compound & space group & case & theory & remark & surface energy γ [J m⁻²] \\
\hline
HfNbTi$_2$O$_8$(100) surface & Cmmm & d$_{slab}$ = 9.9 Å & HISS & doubtful: it includes the strain energy of another functional's geometry & 0.93 \\
Fe4Pt & I4/m & (110) surface, 9.2 Å film & HSE06 hybrid DFT & doubtful: it includes the strain energy of another functional's geometry & 2.18 \\
Zr5NbC6 & C2/m & (010) surface, 4.9 Å film & r2SCAN+SOC & doubtful: it includes the strain energy of another functional's geometry & 3.46 \\
Nb$_5$Bi(100) surface & Cmmm & d$_{slab}$ = 9.2 Å & r2SCAN meta-GGA & - & 1.80 \\
ZrPt4Pd & Cmcm & (010) surface, 11.9 Å film & r2SCAN+SOC & doubtful: it includes the strain energy of another functional's geometry & 2.33 \\
YNbIr$_2$Sb$_2$(110) surface & Pmn2$_1$ & d$_{slab}$ = 8.0 Å & DFT-LDA & doubtful: it includes the strain energy of another functional's geometry & 2.01 \\
(100)-oriented Zn3SSeTe surface & #44 & 8.1 Å thick layer & HSEsol & doubtful: it includes the strain energy of another functional's geometry & 0.37 \\
B2 VRu & Pm-3m & (110) surface, 16.8 Å film & r2SCAN meta-GGA & - & 2.45 \\
SrAuAs(11$\bar{2}$0) surface & P$\bar{6}$m2 & d$_{slab}$ = 8.9 Å & HSE06 hybrid DFT & doubtful: it includes the strain energy of another functional's geometry & 0.76 \\
NiWO4 & P2/c & (110) surface, 7.1 Å film & r2SCAN meta-GGA & not the ground state & 0.95 \\
Tl4SSe & C2/m & (010) surface, 4.4 Å film & r2SCAN meta-GGA & - & 0.24 \\
Ag$_3$Zn$_3$Al(0001) surface & P6$_3$/m & d$_{slab}$ = 4.4 Å & r2SCAN meta-GGA & - & 0.88 \\